With r2SCAN+rVV10, we obtain for bismuth on the tungsten site (Bi_{W}) (site 1 of 3) in ordered WSe0.5Te1.5 (P-6m2, No. 187) (1 in 12) (remark: doubtful: the moment doesn't fit the electron count, so bands are partly filled on this k-mesh) a net spin magnetisation per cell of 0.694 μB and a largest on-site spin moment of 0.246 μB.
Calculations on Se substituting for I in a sheet of ZrS2I2 (1 in 12) with r²SCAN yield a net spin magnetisation per cell of 1 μB and a largest on-site spin moment of 0.556 μB.
Calculations on Sb substituting for Ge (site 1 of 2) in ZrTiGe2O8 (Cmm2) (1 in 4) with BEEF-vdW yield a net spin magnetisation per cell of 1 μB and a largest on-site spin moment of 0.405 μB.
Calculations on neutral copper in an interstitial position (Cu_{i}) in CsFeMo2O8 (P-3, No. 147) (36-atom cell) with PBEsol (remark: not the ground state) yield a net spin magnetisation per cell of 14 μB and a largest on-site spin moment of 3.732 μB.
With MGGAC, we obtain for Pt substituting for Be in wurtzite BeO (P63mc) (1 in 18) a net spin magnetisation per cell of 1.999 μB and a largest on-site spin moment of 1.345 μB.
With LDA, we obtain for beryllium on the tin site (Be_{Sn}) in stannite Cu2HgSnSe4 (1 in 4) a net spin magnetisation per cell of 0.001 μB and a largest on-site spin moment of 0.000 μB.
Calculations on a neutral aluminum vacancy (V_{Al}) in GaAlBN3 (P21, No. 4) (36-atom cell) with PBEsol (remark: doubtful: the cell isn't fully relaxed) yield a net spin magnetisation per cell of 3 μB and a largest on-site spin moment of 0.434 μB.
Calculations on sulfur on the carbon site (S_{C}) in PuNiC2 (Amm2, No. 38) (25% S) with PBEsol+SOC yield a net spin magnetisation per cell of 8.928 μB, a largest on-site spin moment of 4.395 μB and a largest absolute orbital contribution to an atom's magnetic moment of 2.483 μB.
With r²SCAN, we obtain for tungsten on the nickel site (W_{Ni}) in hexagonal perovskite BaNiO3 (1 in 6) a net spin magnetisation per cell of 2 μB and a largest on-site spin moment of 0.784 μB.
Calculations on Br substituting for Se (next to 3 Cr and 1 Mn) in AgCr4MnSe8 (I-4m2) (1 in 16) with HSE06 yield a net spin magnetisation per cell of 33 μB and a largest on-site spin moment of 4.460 μB.
With r2SCAN+D3(BJ), we obtain for a neutral cadmium vacancy (V_{Cd}) (site 2 of 4) in Cd4Zn3S6Se (R3m, No. 160) (42-atom cell) (remark: doubtful: the moment doesn't fit the electron count, so bands are partly filled on this k-mesh) a net spin magnetisation per cell of 0.501 μB and a largest on-site spin moment of 0.109 μB.
Calculations on osmium on the iron site (Os_{Fe}) in FePd5Sb (P4/mmm, No. 123) (1 in 4) with r²SCAN (remark: doubtful) yield a net spin magnetisation per cell of 1.196 μB.
With r2SCAN+D3(BJ), we obtain for a neutral iodine vacancy (V_{I}) in NbCl2BrI (Immm, No. 71) (30-atom cell) a net spin magnetisation per cell of 1 μB and a largest on-site spin moment of 0.166 μB.
With GAM, we obtain for a neutral manganese vacancy (V_{Mn}) in BaMnCO3F2 (P63/m, No. 176) (48-atom cell) a net spin magnetisation per cell of 23 μB and a largest on-site spin moment of 4.462 μB.
Calculations on O substituting for P (site 4 of 5) in Ga5AlP5As (P1) (1 in 10) with PBEsol (remark: doubtful) yield a net spin magnetisation per cell of 0.405 μB and a largest on-site spin moment of 0.122 μB.
Calculations on a neutral oxygen vacancy (V_{O}) (site 2 of 4) in NaLaTi2O6 (Pmn21, No. 31) (40-atom cell) with DD-RSH-CAM (remark: doubtful) yield a net spin magnetisation per cell of 2 μB.
Calculations on bismuth on the magnesium site (Bi_{Mg}) in MgSc2MoO6 (R3, No. 146) (1 in 4) with r2SCAN+D3(BJ)-ATM yield a net spin magnetisation per cell of 9 μB and a largest on-site spin moment of 1.780 μB.
Calculations on P substituting for O (5-fold site) in perovskite YTiO3 (Pnma) (1 in 24) with r2SCAN+D3(BJ)-ATM yield a net spin magnetisation per cell of 7 μB and a largest on-site spin moment of 0.727 μB.
Calculations on Sr substituting for Cs (site 2 of 3) in Cs3KS2 (P-4m2) (1 in 12) with r²SCAN (remark: doubtful) yield a net spin magnetisation per cell of 0.108 μB and a largest on-site spin moment of 0.006 μB.
Calculations on a neutral copper-on-palladium antisite defect (Cu_{Pd}) in PdCuGaO4 (Imma, No. 74) (28-atom cell) with r2SCAN+D3(BJ)-ATM yield a net spin magnetisation per cell of 3 μB and a largest on-site spin moment of 0.826 μB.
With r²SCAN, we obtain for a neutral indium vacancy (V_{In}) (site 1 of 6) in In6P4AsSb (P3m1, No. 156) (36-atom cell) (remark: doubtful: the moment doesn't fit the electron count, so bands are partly filled on this k-mesh) a net spin magnetisation per cell of 2.542 μB and a largest on-site spin moment of 0.394 μB.
Calculations on C substituting for N (site 2 of 6) in ScAl2N3 (Cm) (16.7% C) with r²SCAN (remark: doubtful) yield a net spin magnetisation per cell of 0.250 μB and a largest on-site spin moment of 0.076 μB.
Calculations on chlorine on the oxygen site (Cl_{O}) in K4IrO4 (C2/m, No. 12) (1 in 16) with vdW-DF yield a net spin magnetisation per cell of 11 μB and a largest on-site spin moment of 1.561 μB.
Calculations on a neutral chromium vacancy (V_{Cr}) (14-fold site) in Cr5Ir (P4/mmm, No. 123) (24-atom cell) with PBEsol (remark: doubtful) yield a net spin magnetisation per cell of 1.048 μB and a largest on-site spin moment of 0.305 μB.
With r²SCAN, we obtain for silver on the cadmium site (Ag_{Cd}) (site 3 of 8) in ordered CdS0.25Se0.75 (P3m1, No. 156) (1 in 24) (remark: doubtful: the moment doesn't fit the electron count, so bands are partly filled on this k-mesh) a net spin magnetisation per cell of 0.555 μB and a largest on-site spin moment of 0.089 μB.
Calculations on bromine on the sulfur site (Br_{S}) (site 1 of 3) in LiBa2GaS4 (P21/m, No. 11) (1 in 16) with r2SCAN+D3(BJ) yield a net spin magnetisation per cell of 1 μB and a largest on-site spin moment of 0.227 μB.
With r2SCAN+D3(BJ)-ATM, we obtain for ruthenium on the tantalum site (Ru_{Ta}) in double perovskite Sr2YTaO6 (1 in 4) a net spin magnetisation per cell of 3 μB.
With DSH, we obtain for a neutral Sn vacancy in SnGe3Si2N8 (R-3m) (56-atom cell) a net spin magnetisation per cell of 4 μB and a largest on-site spin moment of 0.487 μB.
With vdW-DF-cx, we obtain for tin on the bismuth site (Sn_{Bi}) (site 3 of 3) in BiTeO4 (C2, No. 5) (1 in 4) a net spin magnetisation per cell of 0.997 μB and a largest on-site spin moment of 0.193 μB.
Calculations on germanium on the boron site (Ge_{B}) (site 1 of 4) in InAlB4N6 (P3m1, No. 156) (25% Ge) with HSE06 (remark: doubtful) yield a net spin magnetisation per cell of 0.250 μB and a largest on-site spin moment of 0.071 μB.
With DD-r2SCANH, we obtain for gallium on the iron site (Ga_{Fe}) in Ba3FeO4 (R-3c, No. 167) (1 in 4) (remark: doubtful) a net spin magnetisation per cell of 11 μB.
Calculations on zinc on the indium site (Zn_{In}) in InGaAl4P6 (P3m1, No. 156) (1 in 4) with B3PW91 (remark: doubtful) yield a net spin magnetisation per cell of 0.000 μB and a largest on-site spin moment of 0.000 μB.